When the recoil ejection of O from the surface of SiO2(101) (α-cristobalite) with OCH3 at 4.9 per nm² (1.63 nm² slab at 0 K, O launched along the outward normal from 3.31 Å below the top atom, 2 bonds to substrate Si) is calculated with r2SCAN molecular dynamics (remark: not checked against measurements), the outward kinetic energy of escaped oxygen (estimated, 12.02 eV recoil) is 0.23 eV and the outward kinetic energy of escaped oxygen (estimated, 13.62 eV recoil) is 2.40 eV.